First-principles data

PBEsol gives YScTi2O6 (No. 14) an E_f of -3.1 eV per atom.
AM05 predicts that rock-salt YAs (Fm-3m) has an E_f of -1.6 eV per atom. In experiments on it, the formation enthalpy is -77.4 kcal/mol, or -1.68 eV/atom (NaCl structure).
LDA predicts that ordered Al0.25In0.75P (No. 215) (remark: doubtful: it includes the strain energy of another functional's geometry) has an E_f of -0.3 eV per atom.
LAK predicts that TaWN2 (No. 174) (remark: doubtful: it includes the strain energy of another functional's geometry) has an E_f of -0.5 eV per atom.
SCAN gives ordered Zr0.25Ti0.75Si (No. 6) (remark: doubtful: it includes the strain energy of another functional's geometry) an E_f of -0.8 eV per atom.
MACE-MPA-0 (machine-learned potential) predicts that ordered Cd0.25Zn0.75Te (No. 215) has an E_f of -0.5 eV per atom.
PBEsol gives Be2Os (No. 194) an E_f of -0.3 eV per atom.
r2SCAN+D3(BJ) predicts that Zn3InAlO6 (No. 160) has an E_f of -2.1 eV per atom.